DFT results

With PBEsol, we obtain for the Hf5Bi4 (0 0 1) surface [#87] (t_film = 5.7 Å) a work function of 4.32 eV.
With HSE06, we obtain for the (10-10) surface of LaAg3Zn2 [P63/mmc] (3.9 Å film) a work function of 3.75 eV.
Calculations on the Mg3IrGa3Ge2 (10-10) surface [#189] (t_film = 17.7 Å) with MGGAC yield a work function of 4.07 eV.
With PBEsol, we obtain for the (001) surface of WSi2O6 [C2/c] (4.8 Å film) a work function of 5.30 eV.
With WC, we obtain for the Zr2AuAg (1 1 0) surface [#123] (t_film = 8.6 Å) a work function of 3.78 eV.
With HSE06, we obtain for the (100) surface of Nb2MnSi2 [P4/mbm] (12.6 Å film) (remark: not the ground state) a work function of 3.80 eV.
Calculations on the (010) surface of FrHPo [Amm2] (6.2 Å film) with r²SCAN yield a work function of 2.15 eV.
With PBEsol, we obtain for the Ag2Cr2TiSe6 (10-10) surface [#162] (t_film = 5.4 Å) a work function of 5.04 eV.
Calculations on the NbW2Mo8 (1 1 0) surface [#12] (t_film = 8.3 Å) with r²SCAN yield a work function of 4.12 eV.
With r²SCAN, we obtain for the Fe2CoNi4 (11-20) surface [#160] (t_film = 4.9 Å) a work function of 4.32 eV.
With HSE06, we obtain for the (100) surface of ZrGaSe [P4/nmm] (7.3 Å film) a work function of 4.34 eV.
With r²SCAN, we obtain for the NbTi5C6 (0 1 0) surface [#12] (t_film = 9.2 Å) a work function of 3.70 eV.
With PBEsol, we obtain for a (001)-cut slab of ScHfNi (≈8-Å-thick layer, indices in the ordered crystal's lattice basis) a work function of 3.13 eV.
With HSE06, we obtain for the MgPt2Ga (11-20) surface [#194] (t_film = 10.6 Å) a work function of 4.60 eV.
Calculations on the (11-20) surface of Nb4SnC2P [P-6m2] (6.5 Å film) with r²SCAN yield a work function of 4.00 eV.
With r²SCAN, we obtain for the BaHg2 (1 1 0) surface [#74] (t_film = 4.3 Å) a work function of 2.61 eV.